First-principles data

| formula | space group | case | functional | remark | result |
|---|---|---|---|---|---|
| Ba2O6SnZr | P4/mmm, tetragonal | - | GGA-PBEsol | without LO-TO splitting | top zone-centre optical mode 751 cm^-1 |
| Li2N2O3S3 | C2, monoclinic | under uniaxial strain of +2% in the [100] direction | PBE+D3 | - | mean atomic volume 13.9 Å³ per atom |
| CuNbO3 | R-3c, rhombohedral | - | GGA-PBEsol | - | Debye temperature from elastic constants 401.5 K |
| SrScCrO4 | Pnma | - | r²SCAN | - | net spin moment 0.00 Bohr magnetons per atom |